Formula & Space group & Case & Theory & Remark & Work function [eV] \\
\hline
orthorhombic Ca$_2$Ni(001) slab & Cmcm & thickness t = 6.0 Å & HISS & - & 2.43 \\
Co2ZnGe & P4/mmm & (110) surface, 8.0 Å film & optB86b-vdW & - & 4.95 \\
tetragonal Sc$_2$FeAg(110) slab & P4/mmm & thickness t = 6.6 Å & HISS+SOC & doubtful & 3.72 \\
tetragonal CaCu$_2$Al$_2$(100) slab & I4/mmm & thickness t = 8.3 Å & PBEsol & - & 3.87 \\
Mg3La2Co2 & C2/m & (100) surface, 5.0 Å film & PBEsol & - & 2.81 \\
monoclinic Ca$_3$Mg$_2$Al$_7$(100) slab & C2/m & thickness t = 13.8 Å & r²SCAN & - & 3.41 \\
tetragonal Ir$_4$Al(001) slab & I4/m & thickness t = 9.6 Å & r²SCAN & - & 5.30 \\
cubic MgZrRhIn(110) slab & F$\bar{4}$3m & thickness t = 9.3 Å & sX-LDA & doubtful & 3.89 \\
NbIr & - & (001) slab, thickness ~10 Å, Hf replacing the outermost Nb atoms & PBEsol & - & 4.07 \\
hexagonal TiVMo$_2$N$_4$(11$\bar{2}$0) slab & P$\bar{6}$m2 & thickness t = 4.2 Å & HSE06 & - & 3.83 \\
monoclinic TaSn$_3$SSe$_7$ & Pm & ultrathin sheet, 2-layer & BEEF-vdW & - & 5.59 \\
hexagonal CoSn$_8$(10$\bar{1}$0) slab & P$\bar{6}$2m & thickness t = 20.8 Å & r²SCAN+rVV10 & - & 4.39 \\
tetragonal MnPd$_4$Al$_5$(101) slab & P4/mmm & thickness t = 11.8 Å & PBEsol & - & 4.40 \\
AuCu2In4 & C2/m & (100) surface, 7.1 Å film & mBEEF & doubtful: the k-mesh, or the interpolation on it, may be too coarse & 4.16 \\
rhombohedral SmTlSe$_2$(11$\bar{2}$0) slab & R$\bar{3}$m & thickness t = 4.2 Å & PBEsol & - & 4.77 \\
cubic MgRhCoSi(110) slab & F$\bar{4}$3m & thickness t = 6.2 Å & LDA & - & 4.49 \\
rhombohedral BaMg$_2$Ag$_2$Ga$_2$(11$\bar{2}$0) slab & R$\bar{3}$m & thickness t = 11.3 Å & BLYP & - & 2.87 \\
C54 TiGe$_2$(010) slab & - & thickness t = 4.3 Å & PBEsol & - & 4.67 \\
Hf5TiN5 & C2/m & (100) surface, 9.4 Å film & HSE06 & - & 3.30 \\
tetragonal Ta$_3$Ge$_2$(100) slab & P4/mbm & thickness t = 6.8 Å & PBEsol & - & 4.53 \\
NbNiAl2 & P4/mmm & (110) surface, 10.1 Å film & r²SCAN-L & - & 4.31 \\
V8Ru & I4/mmm & (101) surface, 8.4 Å film & r²SCAN & - & 3.86 \\
tetragonal HfNbPd(100) slab & P4/nmm & thickness t = 8.5 Å & LDA & - & 3.97 \\
tetragonal AgCu$_3$(110) slab & P4/mmm & thickness t = 5.7 Å & r²SCAN & - & 4.56 \\
marcasite-type NiAs$_2$(100) slab & - & thickness t = 7.1 Å & LDA & - & 5.08 \\
rhombohedral GeBiGaTe$_4$ & R3m & ultrathin sheet, 2-layer & LDA & doubtful & 4.86 \\
orthorhombic HfRhAs(010) slab & Pnma & thickness t = 7.8 Å & optB86b-vdW & - & 4.50 \\
orthorhombic Ti$_3$IrO(110) slab & Cmcm & thickness t = 11.4 Å & BLYP & doubtful: the cells may differ in a second way, such as a distortion that only some of them made, so their differences needn't come from the stated change & 2.45 \\
MgY$_2$Ag & - & (110) slab, thickness ~10 Å, Cu replacing the outermost Ag atoms & MS-B86bl & - & 3.47 \\
tetragonal ZrCuGe(001) slab & P4/nmm & thickness t = 20.0 Å & HSE06 & - & 3.04 \\
V2Co2Au & P4/mbm & (100) surface, 13.6 Å film & PBEsol & doubtful: the cells may be in different spin or electronic states, so their differences needn't come from the stated change & 4.29 \\
monoclinic Pd$_4$Au$_3$Sn$_2$(010) slab & C2/m & thickness t = 4.1 Å & HSE06 & - & 4.80 \\